First-principles data

According to DFT-r2SCAN, Zn3Sb4O6F6 in I-43m has a field gradient Vzz (F) of 8.02 ×10²¹ V/m² and a field gradient's asymmetry (F) of 0.00. At the DFT-r2SCAN level, Sc4IrCu3 in R-3m shows an interband ε2 (0.5 eV) of 75, an interband ε2 (0.75 eV) of 36, an interband ε2 (1 eV) of 16, an interband ε2 (1.25 eV) of 13, an interband ε2 (1.5 eV) of 9.5 and an interband ε2 (2 eV) of 9.8. According to DFT-r2SCAN, Pd2ThSi2 in I4/mmm, no. 139 has a field gradient Vzz (Pd) of -0.17 ×10²¹ V/m², a field gradient's asymmetry (Pd) of 0.00, a quadrupole coupling size (Pd) of 2.77 MHz, a highest NQR line (Pd) of 0.830 MHz, a field gradient Vzz (Si) of 1.30 ×10²¹ V/m² and a field gradient's asymmetry (Si) of 0.00. According to DFT-r2SCAN, cubic strontium fluoride has a mean Bader basin volume (Sr) of 16.4 Å³ and a mean Bader basin volume (F) of 15.8 Å³. According to r²SCAN+U shifted to the HSE06 gap, MoNdBa2O6 in C2/m, no. 12 (remark: 4f levels left out) has a calculated onset above band gap of 1.82 eV, an onset of direct absorption at 10 per μm of 3.14 eV, a direct absorption at 589 nm of 0.26 per μm and an efficiency of an ideal solar cell 0.5 μm thick by direct absorption of 7.2 %. According to r²SCAN+rVV10, CrNi2Te3 in P21/m, no. 11 has a sizes of spin moments (with spin-orbit coupling, Cr) of 2.94 μB and a sizes of spin moments (with spin-orbit coupling, Te) of 0.12 μB. According to r²SCAN+rVV10, HfCa2Se4 in Pbam, no. 55 has a bulk modulus of 56 GPa. At the DFT-r2SCAN level, tin-119 Mössbauer spectra of SnGa in Pm-3m, no. 221 shows an isomer shift against CaSnO3 or SnO2 (Sn) of 2.80 mm/s and a quadrupole splitting (Sn) of 0.00 mm/s. At the DFT-r2SCAN level, Co2Rh2Pt in C2/m shows a states at the Fermi level of 0.93 per eV per atom. According to r²SCAN+rVV10, C11H9BrN2O2 in P-1 has a nearest neighbours (H–N) of 1.02 Å, a nearest neighbours (H–O) of 1.03 Å, a nearest neighbours (C–H) of 1.08 Å, a nearest neighbours (C–N) of 1.16 Å, a nearest neighbours (C–O) of 1.25 Å and a nearest neighbours (C–C) of 1.38 Å. According to r²SCAN+rVV10, PdTa2Se6 in C2/m, no. 12 has a bulk modulus of 42 GPa. According to r²SCAN+U, Cr2BaNaF9 in P21/c, no. 14 has a quadrupole coupling size (Ba) of 31.8 MHz and a highest NQR line (Ba) of 16.1 MHz.